[HSE06 hybrid DFT] Mg2S3TeZn2 (space group P3m1), in the Cd2Zn2S3Te lattice: theoretical VBM–CBM gap = 1.04 eV
[HSE06 hybrid DFT] Ag2MgS4Sn (space group P-42m), ε_biax = -2% in the (001) plane: theoretical VBM–CBM gap = 1.69 eV
[PBEsol+D3] ordered Ge0.5Si0.5C (space group P-6m2): theoretical VBM–CBM gap = 1.61 eV
[r²SCAN0] AsHgI3Zn2 (space group Pm): theoretical VBM–CBM gap = 2.65 eV
[DFT (PBEsol)] Fr2Ga2OP2 (space group C2/m): theoretical VBM–CBM gap = 1.04 eV
[HSE03+SOC] In2Pt (space group Fm-3m), uniaxial [110] strain of +2.25%: theoretical VBM–CBM gap = 0.00 eV
[HSE06 hybrid DFT] CdSe2Sn (space group P4/mmm): theoretical VBM–CBM gap = 0.00 eV
[SCAN] Cd2Te3Zn (space group P3m1), ε_biax = +0.5% in the (0001) plane: theoretical VBM–CBM gap = 0.94 eV